Computed values

Calculations on Cs5CrCl8 (Cmmm) with r2SCAN+U+rVV10 shifted to the HSE06 gap yield an onset of direct absorption at 1 per μm of 4.61 eV, a calculated onset above band gap of 0.35 eV, an onset of direct absorption at 10 per μm of 4.84 eV, a direct absorption at 589 nm of 0.00 per μm and an efficiency of an ideal solar cell 0.5 μm thick by direct absorption of 0.0 %.
Calculations on Cs<sub>2</sub>SrZn<sub>2</sub>S<sub>4</sub> (C2/m, No. 12) with r2SCAN+rVV10 shifted to the HSE06 gap yield an onset of direct absorption at 1 per μm of 3.69 eV, a calculated onset above band gap of 0.21 eV, an onset of direct absorption at 10 per μm of 4.55 eV, a direct absorption at 589 nm of 0.00 per μm and an efficiency of an ideal solar cell 0.5 μm thick by direct absorption of 0.7 %.
With r2SCAN shifted to the HSE06 gap, we obtain for CsKZnH<sub>4</sub> (Cmcm, No. 63) an onset of direct absorption at 1 per μm of 4.52 eV, a calculated onset above band gap of 0.05 eV, an onset of direct absorption at 10 per μm of 4.95 eV, a direct absorption at 589 nm of 0.00 per μm and an efficiency of an ideal solar cell 0.5 μm thick by direct absorption of 0.0 %.
Calculations on Li<sub>2</sub>GeBr<sub>4</sub> (Fdd2, No. 43) with r2SCAN+rVV10 shifted to the HSE06 gap yield an onset of direct absorption at 1 per μm of 3.65 eV, a calculated onset above band gap of 0.42 eV, an onset of direct absorption at 10 per μm of 3.73 eV, a direct absorption at 589 nm of 0.00 per μm and an efficiency of an ideal solar cell 0.5 μm thick by direct absorption of 0.6 %.
Calculations on Zn<sub>2</sub>MnI<sub>6</sub> (C2/m, No. 12) with r2SCAN+U+rVV10 shifted to the HSE06 gap yield an onset of direct absorption at 1 per μm of 3.45 eV, a calculated onset above band gap of 0.54 eV, an onset of direct absorption at 10 per μm of 4.18 eV, a direct absorption at 589 nm of 0.00 per μm and an efficiency of an ideal solar cell 0.5 μm thick by direct absorption of 2.0 %.
With r2SCAN+rVV10 shifted to the HSE06 gap, we obtain for NaBiMgBr<sub>6</sub> (P-31c, No. 163) an onset of direct absorption at 1 per μm of 4.47 eV, a calculated onset above band gap of 0.25 eV, an onset of direct absorption at 10 per μm of 4.51 eV, a direct absorption at 589 nm of 0.00 per μm and an efficiency of an ideal solar cell 0.5 μm thick by direct absorption of 0.0 %.
Calculations on RbK2Mg2Cl7 (I4/mmm) with r2SCAN+rVV10 shifted to the HSE06 gap yield an onset of direct absorption at 1 per μm of 6.54 eV, a calculated onset above band gap of 0.36 eV, an onset of direct absorption at 10 per μm of 7.19 eV, a direct absorption at 589 nm of 0.00 per μm and an efficiency of an ideal solar cell 0.5 μm thick by direct absorption of 0.0 %.
With r2SCAN shifted to the HSE06 gap, we obtain for K2Sr(SO4)2 (R-3m) an onset of direct absorption at 1 per μm of 8.53 eV, a calculated onset above band gap of 0.61 eV, an onset of direct absorption at 10 per μm of 9.43 eV, a direct absorption at 589 nm of 0.00 per μm and an efficiency of an ideal solar cell 0.5 μm thick by direct absorption of 0.0 %.
With r2SCAN+rVV10 shifted to the HSE06 gap, we obtain for C<sub>16</sub>H<sub>24</sub>N<sub>6</sub>O<sub>22</sub> (P-1, No. 2) an onset of direct absorption at 1 per μm of 3.96 eV, a calculated onset above band gap of 0.02 eV, an onset of direct absorption at 10 per μm of 4.55 eV, a direct absorption at 589 nm of 0.00 per μm and an efficiency of an ideal solar cell 0.5 μm thick by direct absorption of 0.0 %.
Calculations on K<sub>2</sub>Zr<sub>2</sub>O<sub>5</sub> (Pnna, No. 52) with r2SCAN shifted to the HSE06 gap yield an onset of direct absorption at 1 per μm of 5.80 eV, a calculated onset above band gap of 0.18 eV, an onset of direct absorption at 10 per μm of 6.15 eV, a direct absorption at 589 nm of 0.00 per μm and an efficiency of an ideal solar cell 0.5 μm thick by direct absorption of 0.0 %.
With r2SCAN shifted to the HSE06 gap + SOC, we obtain for TlPbBiCl6 (P-31c) an onset of direct absorption at 1 per μm of 2.90 eV, a calculated onset above band gap of 0.07 eV, an onset of direct absorption at 10 per μm of 3.55 eV, a direct absorption at 589 nm of 0.00 per μm and an efficiency of an ideal solar cell 0.5 μm thick by direct absorption of 5.5 %.
Calculations on CeCmBr<sub>6</sub> (Amm2, No. 38) with r2SCAN+rVV10 shifted to the HSE06 gap yield an onset of direct absorption at 1 per μm of 5.37 eV, a calculated onset above band gap of 1.56 eV, an onset of direct absorption at 10 per μm of 6.31 eV, a direct absorption at 589 nm of 0.00 per μm and an efficiency of an ideal solar cell 0.5 μm thick by direct absorption of 0.0 %.
With r2SCAN shifted to the HSE06 gap, we obtain for K6CuF12 (R-3) an onset of direct absorption at 1 per μm of 3.75 eV, a calculated onset above band gap of 0.73 eV, an onset of direct absorption at 10 per μm of 5.00 eV, a direct absorption at 589 nm of 0.00 per μm and an efficiency of an ideal solar cell 0.5 μm thick by direct absorption of 0.9 %.
Calculations on CsNO2 (P3121) with r2SCAN shifted to the HSE06 gap yield an onset of direct absorption at 1 per μm of 4.46 eV, a calculated onset above band gap of 0.16 eV, an onset of direct absorption at 10 per μm of 6.46 eV, a direct absorption at 589 nm of 0.00 per μm and an efficiency of an ideal solar cell 0.5 μm thick by direct absorption of 0.0 %.
Calculations on Ac<sub>2</sub>MgSnO<sub>6</sub> (P2<sub>1</sub>/c, No. 14) with r2SCAN shifted to the HSE06 gap yield an onset of direct absorption at 1 per μm of 5.66 eV, a calculated onset above band gap of 0.28 eV, an onset of direct absorption at 10 per μm of 6.22 eV, a direct absorption at 589 nm of 0.00 per μm and an efficiency of an ideal solar cell 0.5 μm thick by direct absorption of 0.0 %.
Calculations on Pt<sub>3</sub>P<sub>2</sub>S<sub>8</sub> (P-3m1, No. 164) with r2SCAN+rVV10 shifted to the HSE06 gap yield an onset of direct absorption at 1 per μm of 2.99 eV, a calculated onset above band gap of 0.12 eV, an onset of direct absorption at 10 per μm of 3.48 eV, a direct absorption at 589 nm of 0.00 per μm and an efficiency of an ideal solar cell 0.5 μm thick by direct absorption of 4.2 %.